Calculated properties

crystal, space group, theory, remark, shear modulus (Hill average) [GPa], Young's modulus (Hill average) [GPa], Poisson's ratio (Hill average), longitudinal speed of sound in a polycrystal [km/s], transverse speed of sound in a polycrystal [km/s], elastic Debye temperature [K]
LuSnZn, "Ima2, no. 46", SevenNet-0 (machine-learned potential), doubtful: it relaxed to a cell whose proportions differ from the given one's by over 8%, 10.82, 30.72, 0.420, 2.956, 1.100, 132.2